Calculated properties

When thermal ALD of ZrAl3 on Al-terminated D023-ZrAl3(110) from Zr(CH3O)(MeCp)2(CH3), then Al(C2H5)3 (doses: 10 Pa for 2 s then 100 Pa for 10 s, with 5 s purges) is calculated with a mean-field microkinetic model on r²SCAN+rVV10//rev-vdW-DF2 (worse than guessing on published processes) (remark: this model missed its lab check; the model has no sink for the precursor's carbon, so any that stays limits growth; no growth of ZrAl3, with solid C favoured; that may be false, as this functional puts deposition too far uphill), the net Al growth per cycle (300 °C) is 0.00 atoms/nm², the net Zr growth per cycle (300 °C) is 0.00 atoms/nm², the net Al growth per cycle (400 °C) is 0.00 atoms/nm² and the net Zr growth per cycle (400 °C) is 0.00 atoms/nm².
When thermal ALD of CuAl2 on Al-terminated θ-CuAl2(001) from Cu(dmap)2, then AlH(CH3)2 (doses: 10 Pa for 2 s then 100 Pa for 10 s, with 5 s purges, dmap: 1-dimethylamino-2-propoxide) is calculated with a mean-field microkinetic model on r²SCAN+rVV10//rev-vdW-DF2 (worse than guessing on published processes) (remark: this model missed its lab check; the precursor already loosens a ligand as it lands; the model has no sink for the precursor's carbon, so any that stays limits growth; saturation is unsure, as dense layers rebuild the surface; the cycles deposit an excess of the co-reactant's metal, off the film's composition, with solid Al2O3 favoured; the co-reactant alone keeps depositing its own metal), the net Al growth per cycle (200 °C) is 8000 atoms/nm² and the net Cu growth per cycle (200 °C) is 1.3 atoms/nm².
When thermal ALD of RuAl on Al/Ru-terminated RuAl(110) from [RuCl2(CO)3]2, then Al(C2H5)3 (doses: 10 Pa for 2 s then 100 Pa for 10 s, with 5 s purges) is calculated with a mean-field microkinetic model on optB88-vdW//rev-vdW-DF2 (worse than guessing on published processes) (remark: this model missed its lab check; growth from the precursor alone may be false; the model has no sink for the precursor's carbon, so any that stays limits growth; unlimited, CVD-like growth from an endless supply of gas, off the film's composition, with solid C favoured; the amount may depend on the film's assumed reach; the co-reactant alone keeps depositing its own metal), the net Al growth per cycle (400 °C) is 260 atoms/nm² and the net Ru growth per cycle (400 °C) is 48 atoms/nm².
When Ni2Al3 growth on the Al-terminated Ni2Al3(10-11) surface by thermal ALD with sequential pulses of the TMEDA adduct of NiCl2 and then Al(C2H5)3 (doses: 10 Pa for 2 s then 100 Pa for 10 s, with 5 s purges, tmeda: tetramethylethylenediamine) is calculated with a mean-field microkinetic model on r²SCAN+rVV10//rev-vdW-DF2 (worse than guessing on published processes) (remark: this model missed its lab check; the precursor already loosens a ligand as it lands; the model has no sink for the precursor's carbon, so any that stays limits growth; the precursor may be bound too weakly, as this method favours another spin; saturation is unsure, as dense layers rebuild the surface; no growth of Ni2Al3, with solid C favoured; that may be false, as this functional puts deposition too far uphill; not yet steady), the net Al growth per cycle (100 °C) is 0.00 atoms/nm² and the net Ni growth per cycle (100 °C) is 0.019 atoms/nm².
We ran a mean-field microkinetic model on r²SCAN+rVV10//rev-vdW-DF2 (worse than guessing on published processes) on the NiAl film grown by thermal ALD from successive NiCl2, Al(CH3)2Cl and H2 exposures, in that order, on Al-terminated NiAl(100) (doses: 10 Pa for 2 s then 100 Pa for 10 s then 100 Pa for 10 s, with 5 s purges) (remark: this model missed its lab check; growth may be false or begin too cold, as the functionals may put it too far downhill; growth from the precursor alone may be false; saturation is unsure, as dense layers rebuild the surface; self-limited growth, off the film's composition, with solid C favoured; not yet steady) and found that its net Al growth per cycle (100 °C) is 0.00 atoms/nm² and its net Ni growth per cycle (100 °C) is 4.2 atoms/nm².